Calculated properties

formula  symmetry  case  theory  remark  result
Ba2ZrTiO6  P4/mmm, #123  uniaxially strained by +3% along [001]  DFT (r2SCAN)  -  energy relative to the unstrained cell 9.584 meV/atom; uniaxial stress, positive in tension 7.097 GPa
HfPtSi  Pnma, #62  +1.5% biaxial (001) strain at constant perpendicular cell length  DFT (PBEsol)  -  energy relative to the unstrained cell 9.912 meV/atom; mean in-plane stress, positive in tension 6.463 GPa
Cd4S3Se  P3m1  -0.5% biaxial strain in the (0001) plane  Stillinger-Weber (force field)  -  energy relative to the unstrained cell 0.519 meV/atom; mean in-plane stress, positive in tension -0.663 GPa
Sr2CuO2I2  I4/mmm, #139  [110] axis strained by -2.4%, remaining dimensions unchanged  DFT (LDA)  -  energy relative to the unstrained cell 5.721 meV/atom; uniaxial stress, positive in tension -3.638 GPa
Ti6VC2N5  R3m, #160  +1% biaxial strain parallel to (0001)  PET-OMat-S (machine-learned potential)  -  energy relative to the unstrained cell 3.013 meV/atom; mean in-plane stress, positive in tension 4.925 GPa
InAlO3  R32  -3.6% biaxial strain in the (10-10) plane  DFT (LDA)  -  energy relative to the unstrained cell 29.78 meV/atom; mean in-plane stress, positive in tension -13.04 GPa
RuCoNiSi6  P3m1  +1.8% shear strain between [1-100] and [11-20]  PET-OMat-S (machine-learned potential)  -  energy relative to the unstrained cell 0.512 meV/atom; shear stress 0.679 GPa
Hg2Mg3S4Se  R3m, #160  +2% biaxial (0001) strain at constant perpendicular cell length  DFT (PBEsol)  -  energy relative to the unstrained cell 7.347 meV/atom; mean in-plane stress, positive in tension 2.383 GPa
Si2GeO6  C2  -0.75% uniaxial strain along [100]  PET-OMAD-S (machine-learned potential)  -  energy relative to the unstrained cell 0.143 meV/atom; uniaxial stress, positive in tension -0.456 GPa
Sc7InN8  P2/m  -3.6% uniaxial strain along [001]  DFT (PBE)  -  energy relative to the unstrained cell 17.81 meV/atom; uniaxial stress, positive in tension -13.22 GPa
FePtPdNi  P2/m, #10  uniaxially strained by +3% along [100]  EAM (force field)  -  energy relative to the unstrained cell 5.018 meV/atom; uniaxial stress, positive in tension 4.314 GPa
NaLiAg2In4S8  C2, #5  +3% biaxial strain parallel to (001)  DFT (PBE)  doubtful: it includes the strain energy of another functional's geometry  energy relative to the unstrained cell -1.021 meV/atom
Mg2CdZn3O6  Cm, #8  uniaxially strained by -0.75% along [001]  MACE-MPA-0+D3(BJ) (machine-learned potential)  -  energy relative to the unstrained cell 0.198 meV/atom; uniaxial stress, positive in tension -0.662 GPa
HfWO4  P21/c, #14  uniaxially strained by +0.5% along [010]  MACE-MPA-0 (machine-learned potential)  -  energy relative to the unstrained cell 0.073 meV/atom; uniaxial stress, positive in tension 0.345 GPa
Mo3IrCuAl3  P3m1, #156  +2% biaxial (0001) strain at constant perpendicular cell length  PET-MAD-S 1.6 (machine-learned potential)  -  energy relative to the unstrained cell 13.86 meV/atom; mean in-plane stress, positive in tension 6.802 GPa
Mg2Pb3S4Se  Imm2  +0.75% shear strain between [001] and [100]  DFT (PBEsol)  -  energy relative to the unstrained cell 0.172 meV/atom; shear stress 0.318 GPa
2H-tungsten diselenide  -  -2.25% biaxial (0001) strain at constant perpendicular cell length  rev-vdW-DF2  -  energy relative to the unstrained cell 15.84 meV/atom; mean in-plane stress, positive in tension -5.641 GPa
CuGaSi  P4/nmm, #129  -4.5% biaxial strain parallel to (001)  DFT (PBE)  doubtful  energy relative to the unstrained cell 15.02 meV/atom
BST50  Fm-3m, #225  uniaxially strained by +1.5% along [111]  PET-OMat-S (machine-learned potential)  -  energy relative to the unstrained cell 2.441 meV/atom; uniaxial stress, positive in tension 4.065 GPa
SnGeTi2O8  Pmmm, #47  uniaxially strained by -0.8% along [001]  hybrid DFT (HSE06)  doubtful: it includes the strain energy of another functional's geometry  energy relative to the unstrained cell 0.065 meV/atom
Sc2PbSnO6  R3, #146  shear strain of +2.25% between the [1-100] and [11-20] directions  DFT (PBEsol)  -  energy relative to the unstrained cell 1.281 meV/atom; shear stress 1.421 GPa
SiCO4  P21  -1.2% biaxial strain in the (001) plane  DFT (PBEsol)  -  energy relative to the unstrained cell 1.654 meV/atom; mean in-plane stress, positive in tension -1.789 GPa
TiSnS4  Imma  +5.4% shear strain between [010] and [001]  MACE-MPA-0 (machine-learned potential)  -  energy relative to the unstrained cell 5.567 meV/atom; shear stress 1.496 GPa
cubic gallium nitride  -  -1.2% biaxial strain parallel to (001)  CHGNet 0.3.0 (machine-learned potential)  -  energy relative to the unstrained cell 2.161 meV/atom; mean in-plane stress, positive in tension -2.320 GPa